| Formula | Space group | Theory | ΔHf [eV per atom] |
|---|---|---|---|
| Ba3Sn2 | P43212 | r2SCAN+rVV10 | -0.83 |